Simulation summary

crystal  system  method  remark  result
hydroxylated (-111)-oriented monoclinic HfO2 surface with 2.3 × 10¹⁴ terminal and 2.3 × 10¹⁴ bridging OH per cm²  band of the symmetric C-O stretch of O bonded to C and Hf (mixed with the C-C stretch of C bonded to C and two O; one mode per cell) at the reacting site after the step OH* + CF3COOH → O2CCF3* + H2O, 1.3 nm² cell  r2SCAN+rVV10  not checked against measurements; the product may have lower forms  infrared intensity I_⊥ (per cell, field perpendicular to the surface plane) 37 km/mol
bare Rh(111)  band of the rock of CH3 bonded to N (the 3rd highest in wavenumber of 3 such; one mode per cell) at the reacting site before the step NMe2* + H* → HNMe2 (earlier: HNMe2 dissociates at a bond to H), 1.0 nm² cell  DFT (PBEsol)  not checked against measurements  infrared intensity I_⊥ (per cell, field perpendicular to the surface plane) 0.0 km/mol
otherwise H-covered Si(001)-2×1  band of the symmetric Ge-H stretch of GeH3 bonded to Ge (one mode per cell) at the reacting site after the step Ge2H6(g) → Ge2H5* + H* (at the two atoms of one dimer (bare Ge and bare Ge)), 2.4 nm² cell  DFT (PBEsol)  not checked against measurements; the product may have lower forms; rough, from few k-points  IR intensity per cell summed over both in-plane directions 110 km/mol
bare (010)-oriented β-Ga2O3 surface  band of the antisymmetric C-H stretch of CH3 bonded to N (mixed with the C-H stretch of CH3 bonded to Si; the lower in wavenumber of 2 such; 2 modes per cell) at the reacting site after the step SiMe3(NMe2) → SiMe3* + NMe2*, 1.4 nm² cell  rev-vdW-DF2  not checked against measurements; the product may have lower forms  infrared intensity I_⊥ (per cell, field perpendicular to the surface plane) 18 km/mol
(101)-oriented alpha-cristobalite SiO2 with 4.9 Q3 Si-OH surface sites per nm²  band of the O-H stretch of OH bonded to Si (the lower in wavenumber of 2 such; one mode per cell) at the reacting site after the step Zn-O-H* + HfCl4 → Zn-O-HfCl3* + HCl (earlier: ZnMe2 binds at O-H and loses Me as CH4, then H2O replaces the grafted group's Me with OH, releasing CH4), 1.6 nm² cell  rev-vdW-DF2  not checked against measurements; the product may have lower forms  infrared intensity I_⊥ (per cell, field perpendicular to the surface plane) 56 km/mol
amorphous InGaZnO4 with 6.9 OH/nm²  band of the bend of OH bonded to Ga (the lower in wavenumber of 2 such; one mode per cell) at the reacting site before the step O-H* + SiMe3(NMe2) → O-SiMe3* + HNMe2, 1.2 nm² cell  DFT (PBEsol)  not checked against measurements; one small patch, and a learned potential made the glass  infrared intensity I_⊥ (per cell, field perpendicular to the surface plane) 21 km/mol
Mo(110) (clean)  band of the up-and-down vibration of H bonded to three Mo (mixed with the in-plane vibration of H bonded to three Mo; one mode per cell) at the reacting site before the step Cl* + H* → HCl (earlier: HCl dissociates at a bond to H), 1.1 nm² cell  DFT (PBEsol)  not checked against measurements  infrared intensity I_⊥ (per cell, field perpendicular to the surface plane) 0.3 km/mol
β-Si3N4(0001) with 6.0 NH2 and 6.0 NH per nm²  band of the symmetric N-H stretch of weakly hydrogen-bonded NH2 bonded to Si (2 modes per cell) at the reacting site after the step N-MoF5* + NH3 → N-MoF4(NH2)* + HF (earlier: MoF6 binds at N-H and loses F as HF; one surface proton had also moved), 1.5 nm² cell  DFT (PBEsol)  not checked against measurements; the product may have lower forms  infrared intensity I_⊥ (per cell, field perpendicular to the surface plane) 1.3 km/mol
hydroxyl-covered (0001) face of alpha-Al2O3 with 15.3 bridged OH groups/nm²  band of the bend of OH bonded to two Al (the 2nd highest in wavenumber of 4 such; one mode per cell) at the reacting site after the step O-SiMe3* + AlMe3 → O-AlMe2* + SiMe4 (earlier: SiMe3(NMe2) binds at O-H and loses NMe2 as HNMe2), 1.4 nm² cell  DFT (PBEsol)  not checked against measurements; the product may have lower forms; rough, from few k-points  IR intensity per cell summed over both in-plane directions 170 km/mol
W(110) (clean)  band of the umbrella of CH3 bonded to Si (one mode per cell) at the reacting site after the step SiMe3(NMe2) → SiMe3* + NMe2*, 1.1 nm² cell  DFT (PBEsol)  not checked against measurements; the product may have lower forms  infrared intensity I_⊥ (per cell, field perpendicular to the surface plane) 1.6 km/mol
bare Ir(111)  band of the bend of CH bonded to two C and Pt (mixed with the C-C stretch of CH bonded to two C and Pt; the highest in wavenumber of 4 such; one mode per cell) at the reacting site after the step Pt(MeCp)Me3 → C9H15Pt* + H* (Pt(MeCp)Me3 dissociates at a C-H bond of the ring's methyl), 1.0 nm² cell  rev-vdW-DF2  not checked against measurements; the product may have lower forms  infrared intensity I_⊥ (per cell, field perpendicular to the surface plane) 0.0 km/mol
anatase TiO2(001) covered with terminal (on-top) OH at 4.7 per nm²  band of the bend of OH bonded to Ti (mixed with the Ti-O stretch of OH bonded to Ti; the 2nd highest in wavenumber of 4 such; 2 modes per cell), 1.3 nm² cell  DFT (PBEsol)  not checked against measurements; the real surface's full reconstruction is left out  infrared intensity I_⊥ (per cell, field perpendicular to the surface plane) 29 km/mol
Ru(0001) (clean)  band of the Ru-O stretch of O bonded to Mo and Ru (one mode per cell) at the reacting site after the step MoO2Cl* → MoO2* + Cl* (earlier: MoO2Cl2 dissociates at its bond to Cl), 1.0 nm² cell  DFT (PBEsol)  not checked against measurements; the product may have lower forms  infrared intensity I_⊥ (per cell, field perpendicular to the surface plane) 5.2 km/mol
Cu(111) (clean)  band of the skeletal bend at CH bonded to two C (mixed with the skeletal bend at C bonded to two C and N; the 3rd highest in wavenumber of 5 such; one mode per cell) at the reacting site after the step aniline → NHPh* + H* (aniline dissociates at a bond to H), 0.9 nm² cell  r2SCAN+rVV10  not checked against measurements; the product may have lower forms  infrared intensity I_⊥ (per cell, field perpendicular to the surface plane) 6.7 km/mol
Co(0001) (clean)  band of the Mo-Cl stretch of Cl bonded to Mo (one mode per cell) at the reacting site after the step MoO2Cl2 → MoO2Cl* + Cl*, 0.8 nm² cell  DFT (PBEsol)  not checked against measurements; the product may have lower forms  infrared intensity I_⊥ (per cell, field perpendicular to the surface plane) 30 km/mol
clean GaN(10-10)  band of the rock of CH3 bonded to N (the 3rd highest in wavenumber of 3 such; one mode per cell) at the reacting site after the step Hf(NMe2)4 → Hf(NMe2)3* + NMe2*, 1.0 nm² cell  r2SCAN+rVV10  not checked against measurements; the product may have lower forms  infrared intensity I_⊥ (per cell, field perpendicular to the surface plane) 1.3 km/mol